Task: estimate the r2SCAN meta-GGA result for Ga4Au3NiCa2 (space group P-4m2) ((100) in-plane biaxial strain of +3.6%).
Answer: cell parameter along the c axis 11.23 Å, density 8.528 g/cm^3, average nearest-neighbour interatomic distance 2.686 Å, shortest Ga nearest-neighbour distance 2.474 Å, longest Ga bond length in the first coordination shell 2.680 Å and ε_⊥ (normal to the (100) plane) -4.953 %